First-principles data

Within rev-vdW-DF2, the band of the symmetric C-H stretch of CH2 bonded to C and N (one mode per cell) at the reacting site after the step O-H* + (O)2Hf(NEtMe)2* → (O)3Hf(NEtMe)* + HNEtMe (earlier: Hf(NEtMe)4 binds at O-H and loses NEtMe as HNEtMe, then the grafted group loses NEtMe as HNEtMe to another O-H) on amorphous SiO2 with 4.1 OH per nm² (1.5 nm² cell) (remark: not checked against measurements; one small patch, and a learned potential made the glass; the product may have lower forms) is found to have an infrared intensity I_⊥ (per cell, field perpendicular to the surface plane) of 14 km/mol.